Calculated properties

DFT (r2SCAN) predicts that the Ag2RuSc3 (110) surface [P4/mmm] (film 9.2 angstroms in thickness) has a density of states N(E) averaged over approximately EF ± 0.2 eV of 0.819 states/eV per atom.